Calculated properties

Formula	System	Theory	Remark	ΔE_B(C 1s) relative to gaseous Me3Al (reference C bound to 3 H and Al) [eV]	ΔBE_initial(C 1s) vs. C bonded to 3 H and Al in AlMe3(g) [eV]	Final-state (screening) part of the C 1s shift (relative to C bonded to 3 H and Al in gaseous AlMe3) [eV]
SiO2 (amorphous, 4.1 surface F per nm²)	C atom (in CH3; bonded to 3 H, and to Si of the surface) of reacted AlMe3 (split into C2H6Al (on F and O) and CH3 (on Si)), adsorbed at an areal density of 0.69/nm²	r2SCAN ΔSCF on r2SCAN+rVV10 geometries	not checked against measurements; one small patch, and a learned potential made the glass; the surface is metastable, as it has a lower form; other products may be lower	1.02	1.47	-0.45